crystal; symmetry; method; remark; result; measured
half-Heusler TiNiSn; -; DFT (r2SCAN); -; "lattice contribution to the thermal conductivity along a at 300 K (Boltzmann transport, r2SCAN functional) 17.69 W/m·K; r2SCAN lattice thermal conductivity κ_L in the b direction at 300 K from the phonon Boltzmann equation 17.69 W/m·K; c-axis phonon thermal conductivity κ_ph at T = 300 K (Boltzmann transport equation, r²SCAN meta-GGA) 17.69 W/m·K; phonon mean free path at 50% cumulative lattice thermal conductivity at 300 K (BTE, r2SCAN) 103.0 nm; average LTC at 300 K excluding isotope scattering, from r2SCAN Boltzmann transport calculations 18.70 W/m·K; fractional four-phonon contribution to the inverse lifetime of heat-carrying phonons at 300 K from Boltzmann transport theory at the r2SCAN level 3.2 %"; thermal conductivity = 7 W/(m K) (half-Heusler, 298 K, as cast, total), thermal conductivity = 9 W/(m K) (half-Heusler, 298 K, approximate value, without excess Ni)
(331)-oriented beta-MnS surface; -; r2SCAN+rVV10; may be polar; surface energy σ 0.92 J/m²; -
Li2IrSi3; P6_3/mmc; DFT (r2SCAN); -; volume per atom 14.1 A^3/atom; -
Ac3S4; Pnma; r2SCAN+rVV10; -; volume per atom 28.2 A^3/atom; -
SrNi2F6; P-31m; r2SCAN+U; the magnetic order is undecided; "largest atom-resolved magnetic moment 1.75 μB; magnetization 0.37 T; ferromagnetic stabilization energy relative to the lowest competing magnetic order 0.0 meV per magnetic atom"; -
Rb2TlInSe4; I-42m; DFT (r2SCAN); -; formation energy from the elements -0.96 eV per atom; -
LiZnTiVN4; Pc; DFT (r2SCAN); -; volume per atom 10.3 A^3/atom; -
ordered In0.5Ga0.5F3; R-3; hybrid DFT (HSE06); -; "N_v*K* (electrons, HSE06) 1; m_e* (HSE06, lightest direction) 0.48 m₀; HSE06 conduction-band effective mass in the heavy-mass direction 0.53 m₀; assured electron Fermi-surface complexity factor N_v*K* at the HSE06 level 1; assured electron density-of-states effective mass (HSE06) 0.51 m₀"; -